* an adlayer of atomic Mo on Si-terminated Mo3Si(110), 1.35 nm² cell: optB88-vdW//rev-vdW-DF2 (remark: not checked against measurements; lies above a mixture of thinner and denser layers in rev-vdW-DF2) average formation energy per adsorbed species at 14.8 per square nanometre, referred to solid molybdenum 0.49 eV
* aluminum nitride, oxygen in an interstitial position, charge -1, spin 1/2, about Cs symmetry, nucleus: O with 3 Al at 1.73 to 1.96 Å, part of the defect, 2.03 Å from the atom with the most spin: r²SCAN on HSE06 geometries (remark: this charge is never the stable one) electric quadrupole interaction constant eQV_zz/h of O-17 -2.64 MHz, spin density integrated over the atom's Voronoi cell 0.237 electrons
* β-Ga2O3 [C2/m], W on Ga's site, charge +2, spin 1/2, on the Ga site with 6 O at a mean 2.00 Å, about Cs symmetry, nucleus: W with 6 O at 1.91 to 2.07 Å, part of the defect and with the most spin: HSE06 (remark: transition-metal guests' couplings missed their lab check; the orbital term is left out, and may be large; the isotropic part lacks core polarization; in a test radical the isotropic part was over 25% off the all-electron value) anisotropic ¹⁸³W hyperfine coupling constant b (A∥ = a + 2b) -35.2 MHz
* unsaturated bond on a Ge atom bonded to three other Ge atoms, close to the interface of GeO2 on Ge(001), 1.5 Å into the Ge from interface 2, total charge 0, reaction: Ge• + H2 → Ge-H + H: r²SCAN+rVV10 + transition-state theory with a kT/h prefactor (remark: one path at one site in one model; the released atom ends up bonded, not free; not checked against measurements) decadic logarithm of the forward rate constant in 1/s, corrected for zero-point energy, at 125 °C -2.1, decadic logarithm of the forward rate constant in 1/s, corrected for zero-point energy, at 400 °C 4.3
* the reaction Co(iPr-dad)2* → Co(iPr-dad)* + iPr-dad* on Si-terminated CoSi2(111) precovered with 4.0 I per nm², 1.49 nm² cell, iPr-dad: 1,4-diisopropyl-1,4-diazabutadiene: harmonic transition-state theory on RPBE//rev-vdW-DF2 (remark: the path may rise further; only an estimate, as no saddle converged; may be too fast, as any rise to the separated fragments isn't counted) log₁₀ of the reaction probability per gas-surface collision at 300 °C, without blocking by the layer -39.7
* third transition state in the aqueous cleavage of the Si-Si bond of Si(OH)3-SiH3 (a cluster model of silicon) by OH⁻, 3 further explicit waters, etchant at 1 mol/L, associative path; at this point: H transfer: B3LYP-D4/C-PCM Si–Si distance to the leaving group 4.080 Å, abs(ν_imag) 1005 cm⁻¹
* normal Hf-O bond near the interface of a-HfO2 on a-InGa3Zn2O8, 3.0 Å into the amorphous HfO2 from interface 1, total charge 0, reaction: Hf-O + H2O → Hf-OH + H-O: r²SCAN+rVV10 (remark: one path at one site in one model; may include a change elsewhere in the stack; the products have a lower arrangement; not checked against measurements) relative energy of the final state (zero: separated neutral site and H2O gas molecule) 0.11 eV
* gaseous Si(NMe2)3(OiPr), name: tris(dimethylamino)(isopropoxy)silane: r²SCAN-D4//ωB97X-D3(BJ) (remark: not checked against measurements) ionization energy without geometry relaxation 7.04 eV, adiabatic IP 6.70 eV
* ZrSiO4 [I41/amd], Cl on O's site: r2SCAN nearest-neighbor Cl-Si distance (charge state +1) 2.05 Å, Δr(Cl) from the lattice site, q = +1 0.36 Å, nearest-neighbor Cl-Zr distance (charge state -1) 2.36 Å, Δr(Cl) from the lattice site, q = -1 0.24 Å
* Ru (0001), bare, reaction Hf(NEtMe)4 → Hf(NEtMe)3* + NEtMe* (Hf(NEtMe)4 = tetrakis(ethylmethylamido)hafnium) at a full inhibitor layer of butanal (bound by butanal → C4H7O* + ½ H2; 3.8 per nm²), less one molecule per cell,, 1.57 nm² cell: r²SCAN+rVV10 (remark: not checked against measurements) transition-state energy relative to the separated reactants 0.24 eV, ΔE‡ (from the adsorbed state) 1.45 eV, transition-state destabilization by the inhibitor (positive if raised), inhibited minus uninhibited surface at their respective best sites 3.32 eV, energy of the adsorbed products relative to the separated reactants -1.28 eV
* cyclo[CCCH(O)CHCHCH]_ad + O_ad → cyclo[CCCCH(O)CHCH]_ad + OH_ad on the (321) surface of Mo: r²SCAN+rVV10//rev-vdW-DF2 (remark: the same calculation in rev-vdW-DF2 missed its lab check) transition-state energy relative to the separately adsorbed reactants 1.99 eV
* Sr-site-substituted SrTiO3 in the perovskite structure (3 Ca per 8 f.u.), one quasi-random cell, stress-free: PBEsol (remark: not checked against measurements; the perovskite cell's tilts and polarity may come from its cation order) ΔE vs. 0.625 SrTiO3 (perovskite) + 0.375 CaTiO3 (perovskite) 60.6 meV per formula unit
* B at the coherent interface of Rh(111) with Ru(0001), one solute atom per 0.75 nm², matched at 1:1 surface cells, rotated by 0°, Ru strained by -0.6% and -0.6%: RPBE (remark: not checked against measurements; an idealized interface, with no sites tried inside the Ru) E_seg at the most stable segregation site, relative to an interstitial site in bulk Rh (negative if bound) -0.08 eV
* fluorinated monoclinic ZrO2(-111), with 18.0 F per nm², ligand transfer F* + Si(CH3)4 → CH3* + SiF(CH3)3, which hands CH3 to a top Zr atom (originally bonded to 5 F and 3 O), 1.33 nm² cell: rev-vdW-DF2//r²SCAN+rVV10 (remark: r2SCAN+rVV10 missed its lab check on barriers; a higher saddle may lie on the way; a lower path may exist; other bonds change too; the product has a lower form; the starting site has a lower form; the surface is metastable, as it has a lower form) effective barrier including desorption, defined as the largest rise from any state to a later state 1.65 eV
* gas-phase reaction Al(CH3)3 + HOSiH2OSiH2OH → Al(OSiH2OSiH2OH)(CH3)2 + CH4, second reactant: a molecular model of a pair of neighbouring silanols; surface modeled: silica: ωB97X-D3(BJ) Al–C bond distance (reacting bond, first reactant) 1.96 Å, MBO of the reacting Al–C bond in reactant 1 1.05, Hirshfeld atomic charge on aluminum in reactant 1 0.59 e, length of the reacting H–O bond in the second reactant 0.97 Å, Mayer bond order in reactant 2 of the H–O bond involved in the reaction 0.93
* adsorbate-free C54-TiSi2(001) with respect to amorphous SiO2 with 4.1 surface OH groups/nm², initial uptake of HfCl4 after the inhibitor (dimethylamino)trimethylsilane (100 Pa; a layer with a one-molecule gap in each cell wherever it stays), precursor at 10 Pa: transition-state theory on rev-vdW-DF2//r²SCAN+rVV10 (no better than guessing on published processes) (remark: this method missed its lab check on sticking probabilities; first steps on ideal surfaces, not a film's selectivity; one patch of a glass that a learned potential made; the slab has a lower form; this approach missed its lab check on selectivity; uptake on SiO2 may be too high; uptake on TiSi2(001) is rough) log₁₀ of the uptake selectivity ratio, TiSi2(001) over SiO2, at 150 °C 3.1, log₁₀ of the uptake selectivity ratio, TiSi2(001) over SiO2, at 250 °C 3.4